additional O atom in a-Ru₅₀Ta₅₀, in one cell, at the highest saddle of the easiest endless path, with nearby atoms Ta 2.00, Ta 2.00, Ta 2.02 Å away | r2SCAN meta-GGA (remark: a learned potential made the glass) | Bader charge of O -1.26 e | rough partial volume of O 7.4 Å³ | largest displacement of a host atom (one of Ta) 0.41 Å
C-type Sc₂O₃, Sc-site Cu, on the 8a site with 6 O neighbours at a mean 2.12 Å, with the pure elements as reservoirs | rev-vdW-DF2 with HSE06 band edges (remark: not checked against measurements) | formation energy with Fermi level in mid gap 8.12 eV | most stable charge with Fermi level in mid gap -1 e